monoclinic TiZr2TaSe8 [C2/m, no. 12], (100) plane strained biaxially by +0.75% by PBE+D3(BJ) => unit-cell edge length a 24.78 Å, lattice constant b 3.624 Å, lattice constant c 6.279 Å, density 6.349 g cm⁻³, mean NN distance 2.631 Å, minimum first-shell distance around Se 2.588 Å
SiGe [R-3m], +2% biaxial strain in the (0001) plane, other dimensions held by GFN1-xTB (tight binding) => lowest zone-center optical phonon frequency (negative if imaginary) 73.13 cm^-1
monoclinic PtWSe4 [P2/m, no. 10], at p = 1 GPa by rev-vdW-DF2 => V/N 21 Å3/atom
GeZnSSe [P-6m2] by DFT-LDA => conduction-band effective mass 0.16 m_e
orthorhombic Mg2PbSe2S [Cmc2_1, no. 36] by PET-OMAD-S (machine-learned potential) => E_form -0.9 eV per atom
wurtzite AlN by HSE06@PBE => computed direct band gap 5.376 eV; vs measured: band gap 6.02 eV (wurtzite, 298 K)
Ca2NbSnO6 [P4/mmm] by SevenNet-l3i5 (machine-learned potential) => V/N 13 Å3/atom
orthorhombic Ga3PAs2 [Imm2, no. 44], under uniaxial strain of -2.25% in the [001] direction by GFN1-xTB (tight binding) => lowest zone-center optical phonon frequency (negative if imaginary) 64.75 cm^-1
NiAs-type MoN, under uniaxial strain of -0.75% in the [1-100] direction by DFT (PBEsol) => average DOS within approximately ±0.2 eV of the Fermi level 0.467 states/eV per atom, Fermi velocity averaged over the Fermi surface 6.944 10⁵ m/s, total energy per atom referenced to zero strain 0.925 meV atom⁻¹, σ_uniaxial (tensile > 0) -3.853 GPa
tetragonal Zr2GeSiS2 [P-4m2, no. 115], (001) plane strained biaxially by -0.8% by DFT (PBEsol) => unit-cell edge length a 3.532 Å, lattice constant c 8.028 Å, density 5.760 g cm⁻³, mean NN distance 2.593 Å, minimum first-shell distance around Ge 2.497 Å, maximum first-shell Ge–neighbour separation r_max 2.814 Å
tetragonal HfPbO4 [P-4m2, no. 115] by GW (G0W0 from PBE) => computed direct band gap 0.865 eV
orthorhombic TaNi3, +1.5% strain along the [001] axis, no transverse cell relaxation by DFT (PBE) => average DOS within approximately ±0.2 eV of the Fermi level 0.633 states/eV per atom, total energy per atom referenced to zero strain 2.754 meV atom⁻¹, σ_uniaxial (tensile > 0) 4.953 GPa
hexagonal In2GaAlO6 [P-6m2, no. 187], (0001) plane strained biaxially by -1.5% by DFT (PBEsol) => conduction-band effective mass 0.24 m_e
Ti3C2 MXene [P6_3/mmc, no. 194] by WC (remark: doubtful) => average DOS within approximately ±0.2 eV of the Fermi level 0.289 states/eV per atom
orthorhombic ordered Ge0.4Si0.6 [Imm2, no. 44], under uniaxial strain of +0.5% in the [001] direction by DFT (PBEsol) => m_h* (harmonic average over directions) 0.166 m_e, total energy per atom referenced to zero strain 0.168 meV atom⁻¹, σ_uniaxial (tensile > 0) 0.555 GPa
monoclinic ordered HfSi0.75Ge0.25 [P2/m, no. 10] by DFT (PBEsol) => density 10.47 g cm⁻³, mean NN distance 2.707 Å, unit-cell edge length a 4.694 Å, lattice constant b 3.870 Å, lattice constant c 7.627 Å, cell angle beta (conventional cell) 94.50 °